When SiMe3(NHSiMe3) adsorbed on Si(100)-(2×1), with one F on each dimer atom (coverage 0.85 per nm², intact) is calculated with r2SCAN+rVV10, the energy cost of deforming the surface to its adsorbed geometry is 0.02 eV, the adsorbate deformation energy is 0.01 eV, the adsorbate-surface interaction energy relative to the deformed fragments is -0.50 eV and the nonlocal dispersion component of E_ads is -0.39 eV. When trisilylamine adsorbed on fluorinated bixbyite In2O3(111), with 3.4 bridging F per nm² (coverage 0.56 per nm², intact) is calculated with r2SCAN+rVV10 (remark: at best metastable, as a reacted form is lower in r2SCAN+rVV10; a bond of the surface opens), the energy cost of deforming the surface to its adsorbed geometry is 0.97 eV, the adsorbate deformation energy is 1.55 eV, the adsorbate-surface interaction energy relative to the deformed fragments is -3.77 eV and the nonlocal dispersion component of E_ads is -0.59 eV. We ran r2SCAN+rVV10 on clean amorphous Al2O3 with adsorbed PH3 (coverage 0.90 per nm², intact) (remark: one small patch, and a learned potential made the glass) and found that its energy cost of deforming the surface to its adsorbed geometry is 0.29 eV, its adsorbate deformation energy is 0.08 eV, its adsorbate-surface interaction energy relative to the deformed fragments is -1.22 eV, its nonlocal dispersion component of E_ads is -0.18 eV, its zero-point energy change upon adsorption (ΔZPE) is 0.09 eV and its harmonic wavenumber of the highest-frequency adsorbate mode is 2493 1/cm. When aniline adsorbed on AlN(0001), with three F for every four top Al atoms (coverage 1.00 per nm², intact) is calculated with r2SCAN+rVV10 (remark: the slab has an unscreened polarization field; a bond of the surface opens), the energy cost of deforming the surface to its adsorbed geometry is 2.11 eV, the adsorbate deformation energy is 0.27 eV, the adsorbate-surface interaction energy relative to the deformed fragments is -5.99 eV and the nonlocal dispersion component of E_ads is -0.55 eV. When Pt(MeCp)Me3 adsorbed on bare RuAl(110) (coverage 1.00 per nm², intact) is calculated with r2SCAN+rVV10 (remark: partly dissociated, with a bond stretched by over 18%; at best metastable, as a reacted form is lower in r2SCAN+rVV10), the energy cost of deforming the surface to its adsorbed geometry is 0.45 eV. When aniline adsorbed on bare anatase TiO2(001) (coverage 0.78 per nm², intact) is calculated with r2SCAN+rVV10 (remark: the real surface's reconstruction is left out; the surface is metastable, as it has a lower form; a bond of the surface opens), the energy cost of deforming the surface to its adsorbed geometry is 0.58 eV, the adsorbate deformation energy is 0.10 eV, the adsorbate-surface interaction energy relative to the deformed fragments is -2.63 eV and the nonlocal dispersion component of E_ads is -0.37 eV. When GaMe3 adsorbed on bare β-Si3N4(10-10) (coverage 0.76 per nm², intact) is calculated with r2SCAN+rVV10 (remark: partly dissociated, with a bond stretched by over 18%; at best metastable, as a reacted form is lower in r2SCAN+rVV10), the energy cost of deforming the surface to its adsorbed geometry is 0.77 eV, the adsorbate deformation energy is 2.58 eV, the adsorbate-surface interaction energy relative to the deformed fragments is -4.79 eV and the nonlocal dispersion component of E_ads is -0.29 eV. When PH3 on the (0001) surface of low quartz, α-SiO2, with 9.7 F per nm² (coverage 0.70 per nm², intact) is calculated with r2SCAN+rVV10, the energy cost of deforming the surface to its adsorbed geometry is 0.01 eV, the adsorbate deformation energy is 0.00 eV, the adsorbate-surface interaction energy relative to the deformed fragments is -0.22 eV, the nonlocal dispersion component of E_ads is -0.11 eV, the zero-point energy change upon adsorption (ΔZPE) is 0.03 eV and the harmonic wavenumber of the highest-frequency adsorbate mode is 2415 1/cm. When Pt(111) with adsorbed N2 and no other surface species or termination layer (coverage 0.94 per nm², intact) is calculated with r2SCAN+rVV10, the energy cost of deforming the surface to its adsorbed geometry is 0.11 eV, the adsorbate deformation energy is 0.01 eV, the adsorbate-surface interaction energy relative to the deformed fragments is -0.50 eV, the nonlocal dispersion component of E_ads is -0.16 eV, the zero-point energy change upon adsorption (ΔZPE) is 0.06 eV and the harmonic wavenumber of the highest-frequency adsorbate mode is 2280 1/cm. When monatomic N adsorbed on the (100) face of germanium (2×1 reconstruction, one SH and one H per surface dimer, every SH along the same edge of the dimer row) (coverage 0.78 per nm²) is calculated with r2SCAN+rVV10 (remark: at best metastable, as a reacted form is lower in r2SCAN+rVV10; a bond of the surface opens), the energy cost of deforming the surface to its adsorbed geometry is 0.97 eV, the adsorbate-surface interaction energy relative to the deformed fragments is -4.31 eV, the nonlocal dispersion component of E_ads is -0.10 eV, the zero-point energy change upon adsorption (ΔZPE) is 0.08 eV and the harmonic wavenumber of the highest-frequency adsorbate mode is 831 1/cm. We ran r2SCAN+rVV10 on GaMe3 adsorbed on fluorinated monoclinic ZrO2(001), with 7.5 bridging F per nm² (coverage 0.93 per nm², intact) and found that its energy cost of deforming the surface to its adsorbed geometry is 0.37 eV, its adsorbate deformation energy is 0.63 eV, its adsorbate-surface interaction energy relative to the deformed fragments is -2.06 eV and its nonlocal dispersion component of E_ads is -0.41 eV. When octafluorocyclobutane adsorbed on bare GaN(10-10) (coverage 1.01 per nm², intact) is calculated with r2SCAN+rVV10, the energy cost of deforming the surface to its adsorbed geometry is 0.00 eV, the adsorbate deformation energy is 0.02 eV, the adsorbate-surface interaction energy relative to the deformed fragments is -0.57 eV and the nonlocal dispersion component of E_ads is -0.33 eV.